Computed values

| Formula | Space group | Case | Method | Result |
|---|---|---|---|---|
| tetragonal Co4Pd3(105) surface | I4/mmm | - | r2SCAN meta-GGA | γ_surf 1.87 J m⁻² |
| trigonal potassium indium double tungstate | P-3m1 | - | DD-r2SCANH with spin-orbit coupling | calculated band gap 8.33 eV |
| monoclinic samarium digermanate | C2/m | - | AMSET (on r2SCAN's bands) | electron mobility in the photodiode 24.8 cm²/(V s); photodiode hole mobility μ_h 1.2 cm²/(V s) |
| pyrochlore Y2Ti2O7 | Fd-3m | (331) surface | r2SCAN meta-GGA | γ_surf 1.30 J m⁻² |